1. α-quartz SiO$_{2}$, interstitial platinum, charge +1, spin 1/2, about C2 symmetry, nucleus: O with 2 Si at 1.67 Å and 1 Pt at 2.05 Å, 2.05 Å from the atom with the most spin, mean of 2 alike: r2SCAN on HSE06 geometries (remark: in a test radical the isotropic part was over 25% off the all-electron value) isotropic ¹⁷O hyperfine coupling a -6.50 MHz, axial ¹⁷O hyperfine coupling b (A∥ = a + 2b) -3.15 MHz
2. monoclinic HfO2 (P21/c), interstitial Hf, charge +3, spin 1/2, about C1 symmetry, nucleus: O with 4 Hf at 2.03 to 2.29 Å, 4.29 Å from the atom with the most spin: r2SCAN on HSE06 geometries (remark: in a test radical the isotropic part was over 25% off the all-electron value) isotropic ¹⁷O hyperfine coupling a -3.12 MHz, axial ¹⁷O hyperfine coupling b (A∥ = a + 2b) -3.29 MHz
3. alpha-Al$_{2}$O$_{3}$, complex of carbon substituting for oxygen and an oxygen vacancy, charge +1, spin 1/2, about C1 symmetry, nucleus: O with 4 Al at 1.87 to 1.98 Å, 2.82 Å from the atom with the most spin: PBEsol on HSE06 geometries isotropic ¹⁷O hyperfine coupling a -8.11 MHz, axial ¹⁷O hyperfine coupling b (A∥ = a + 2b) -3.24 MHz, quadrupole coupling eQVzz/h of ¹⁷O 1.76 MHz, net spin on the atom (in its Voronoi cell) 0.019 electrons
4. ZnO, oxygen divacancy, charge +1, spin 1/2, about C1 symmetry, nucleus: O with 4 Zn at 1.94 to 1.99 Å, 1.94 Å from the atom with the most spin, mean of 2 alike: r2SCAN on HSE06 geometries (remark: this charge is never the stable one; in a test radical the isotropic part was over 25% off the all-electron value) isotropic ¹⁷O hyperfine coupling a -18.5 MHz, axial ¹⁷O hyperfine coupling b (A∥ = a + 2b) -4.34 MHz
5. monoclinic ZnGaInO$_{4}$ (P2/m), zinc antisite on the gallium site, Ga and Zn ordered in rows, charge 0, spin 1/2, about Cs symmetry, nucleus: O with 1 Ga at 1.94 Å and 2 Zn at 2.07 Å, with the most spin: r2SCAN on HSE06 geometries (remark: in a test radical the isotropic part was over 25% off the all-electron value) isotropic ¹⁷O hyperfine coupling a -71.6 MHz, axial ¹⁷O hyperfine coupling b (A∥ = a + 2b) -85.1 MHz
6. bixbyite In$_{2}$O$_{3}$, copper substituting for indium, charge +1, spin 3/2, on the In site with 6 O at a mean 2.18 Å, about C1 symmetry, nucleus: O with 1 Cu at 2.05 Å and 3 In at 2.17 to 2.22 Å, 2.05 Å from the atom with the most spin: r2SCAN on HSE06 geometries (remark: the ground state is unsure; in a test radical the isotropic part was over 25% off the all-electron value) isotropic ¹⁷O hyperfine coupling a -17.3 MHz, axial ¹⁷O hyperfine coupling b (A∥ = a + 2b) -9.24 MHz
7. HfZrO4 (Pc), N on O's site, polar orthorhombic phase, Hf and Zr in alternate (001) planes, charge 0, spin 1/2, on the O site with 2 Hf and 1 Zr at a mean 2.11 Å, about C1 symmetry, nucleus: O with 2 Zr at 2.03 to 2.15 Å and 1 Hf at 2.13 Å, 2.82 Å from the atom with the most spin: HSE (remark: this charge is never the stable one) isotropic ¹⁷O hyperfine coupling a -9.35 MHz, axial ¹⁷O hyperfine coupling b (A∥ = a + 2b) -4.14 MHz, quadrupole coupling eQVzz/h of ¹⁷O 1.80 MHz, field-gradient asymmetry η 0.83, net spin on the atom (in its Voronoi cell) 0.023 electrons, net s spin on the atom (in its PAW sphere) 0.001 electrons
8. zircon-type HfSiO$_{4}$, phosphorus substituting for silicon, charge -2, spin 1/2, about C1 symmetry, nucleus: O with 1 P at 1.80 Å and 2 Hf at 2.03 to 2.08 Å, 1.8 Å from the atom with the most spin: HSE (remark: this charge is never the stable one) isotropic ¹⁷O hyperfine coupling a -120 MHz, axial ¹⁷O hyperfine coupling b (A∥ = a + 2b) -19.0 MHz, net spin on the atom (in its Voronoi cell) 0.126 electrons, net s spin on the atom (in its PAW sphere) 0.013 electrons, net p spin on the atom (in its PAW sphere) 0.088 electrons